YMg4Pd2 (space group P42/mnm, no. 136) / r²SCAN / unscreened Drude plasma energy 4.69 eV / minimum Drude plasma frequency over polarization directions 4.23 eV / ħω of the lowest plasmon 11.09 eV / localized surface plasmon resonance quality factor −ε_1/ε_2 at 633 nm 0.87 / total solar absorptance of an opaque surface 29 % / visible light transmission (VLT) through a 10 nm film 32 %
YNi2Zn (space group P63/mmc, no. 194) / r²SCAN / unscreened Drude plasma energy 4.47 eV / minimum Drude plasma frequency over polarization directions 3.78 eV / ħω of the lowest plasmon 13.16 eV / localized surface plasmon resonance quality factor −ε_1/ε_2 at 633 nm 0.18 / total solar absorptance of an opaque surface 37 % / visible light transmission (VLT) through a 10 nm film 25 %
La2Ir9Al16 (space group Immm) / r²SCAN / unscreened Drude plasma energy 3.70 eV / minimum Drude plasma frequency over polarization directions 1.77 eV / ħω of the lowest plasmon 16.71 eV / total solar absorptance of an opaque surface 46 % / visible light transmission (VLT) through a 10 nm film 31 % / energy width ΔE of the hyperbolic window 0.00 eV
Lu2Ir3Si5 (space group Ibam) / r²SCAN / unscreened Drude plasma energy 2.63 eV / minimum Drude plasma frequency over polarization directions 2.39 eV / ħω of the lowest plasmon 19.95 eV / total solar absorptance of an opaque surface 51 % / visible light transmission (VLT) through a 10 nm film 37 % / energy width ΔE of the hyperbolic window 0.00 eV
La3Mg3Ni2 (space group C2/m, no. 12) / r²SCAN / unscreened Drude plasma energy 2.70 eV / minimum Drude plasma frequency over polarization directions 2.39 eV / ħω of the lowest plasmon 10.87 eV / localized surface plasmon resonance quality factor −ε_1/ε_2 at 633 nm 0.18 / total solar absorptance of an opaque surface 41 % / visible light transmission (VLT) through a 10 nm film 28 %
Ta3Rh4In (space group Pmma, no. 51) / r²SCAN / unscreened Drude plasma energy 2.98 eV / minimum Drude plasma frequency over polarization directions 2.52 eV / ħω of the lowest plasmon 14.27 eV / total solar absorptance of an opaque surface 40 % / visible light transmission (VLT) through a 10 nm film 21 % / energy width ΔE of the hyperbolic window 0.00 eV
Ca6PtZn5 (space group Cmmm, no. 65) / r²SCAN / unscreened Drude plasma energy 5.13 eV / minimum Drude plasma frequency over polarization directions 4.84 eV / ħω of the lowest plasmon 11.59 eV / localized surface plasmon resonance quality factor −ε_1/ε_2 at 633 nm 1.3 / total solar absorptance of an opaque surface 29 % / visible light transmission (VLT) through a 10 nm film 53 %
Hf8C3N3S2 (space group P-3m1) / r²SCAN / unscreened Drude plasma energy 3.11 eV / minimum Drude plasma frequency over polarization directions 2.57 eV / ħω of the lowest plasmon 22.03 eV / localized surface plasmon resonance quality factor −ε_1/ε_2 at 633 nm 0.36 / total solar absorptance of an opaque surface 40 % / visible light transmission (VLT) through a 10 nm film 27 %
La2Ru12Si7 (space group P-6, no. 174) / r²SCAN / unscreened Drude plasma energy 2.03 eV / minimum Drude plasma frequency over polarization directions 1.38 eV / ħω of the lowest plasmon 20.77 eV / total solar absorptance of an opaque surface 41 % / visible light transmission (VLT) through a 10 nm film 20 % / energy width ΔE of the hyperbolic window 0.00 eV
ZrNiSb (space group F-43m, no. 216) / r²SCAN / unscreened Drude plasma energy 4.46 eV / ħω of the lowest plasmon 16.72 eV / total solar absorptance of an opaque surface 57 % / visible light transmission (VLT) through a 10 nm film 34 % / average imaginary part of the interband relative permittivity (800–2500 nm) 5.3
Rh10BP4 (space group R-3m) / r²SCAN / unscreened Drude plasma energy 5.52 eV / minimum Drude plasma frequency over polarization directions 4.56 eV / ħω of the lowest plasmon 22.15 eV / localized surface plasmon resonance quality factor −ε_1/ε_2 at 633 nm 0.23 / total solar absorptance of an opaque surface 36 % / visible light transmission (VLT) through a 10 nm film 31 %
V6Mo5Si (space group Immm, no. 71) / r²SCAN / unscreened Drude plasma energy 3.96 eV / minimum Drude plasma frequency over polarization directions 3.63 eV / ħω of the lowest plasmon 12.92 eV / localized surface plasmon resonance quality factor −ε_1/ε_2 at 633 nm 0.08 / total solar absorptance of an opaque surface 35 % / visible light transmission (VLT) through a 10 nm film 15 %
CaAu4Al (space group Cmcm) / r²SCAN / unscreened Drude plasma energy 5.40 eV / minimum Drude plasma frequency over polarization directions 4.35 eV / localized surface plasmon resonance quality factor −ε_1/ε_2 at 633 nm 1.4 / total solar absorptance of an opaque surface 22 % / visible light transmission (VLT) through a 10 nm film 30 % / energy width ΔE of the hyperbolic window 0.00 eV
Mg2Rh3P (space group R-3m, no. 166) / r²SCAN / unscreened Drude plasma energy 3.98 eV / minimum Drude plasma frequency over polarization directions 3.05 eV / ħω of the lowest plasmon 15.37 eV / localized surface plasmon resonance quality factor −ε_1/ε_2 at 633 nm 0.01 / total solar absorptance of an opaque surface 40 % / visible light transmission (VLT) through a 10 nm film 18 %
La4BiSbS2 (space group P2/m) / r2SCAN+rVV10 / unscreened Drude plasma energy 3.26 eV / minimum Drude plasma frequency over polarization directions 3.17 eV / ħω of the lowest plasmon 10.98 eV / total solar absorptance of an opaque surface 64 % / visible light transmission (VLT) through a 10 nm film 49 % / energy width ΔE of the hyperbolic window 0.00 eV
TiZn3 (space group P63/mmc, no. 194) / r²SCAN / unscreened Drude plasma energy 3.69 eV / ħω of the lowest plasmon 14.67 eV / total solar absorptance of an opaque surface 46 % / visible light transmission (VLT) through a 10 nm film 29 % / energy width ΔE of the hyperbolic window 0.00 eV / average imaginary part of the interband relative permittivity (800–2500 nm) 33